At the transition-state theory on rev-vdW-DF2//r2SCAN+rVV10 (no better than guessing on published processes) level, the initial uptake of bis(ethylcyclopentadienyl)ruthenium after the inhibitor butanal (100 Pa; a full layer wherever it stays) on bare Ru(0001) versus amorphous HfO2 with 6.7 OH per nm² (precursor at 10 Pa) (remark: this method missed its lab check on sticking probabilities; first steps on ideal surfaces, not a film's selectivity; one patch of a glass that a learned potential made; this approach missed its lab check on selectivity; uptake on HfO2 is rough; uptake on Ru(0001) is rough) shows a decadic logarithm of the uptake rate ratio r(Ru(0001))/r(HfO2) at 150 °C of 2.6, a decadic logarithm of the uptake rate ratio r(Ru(0001))/r(HfO2) at 250 °C of 1.7 and a decadic logarithm of the uptake rate ratio r(Ru(0001))/r(HfO2) at 350 °C of 1.5.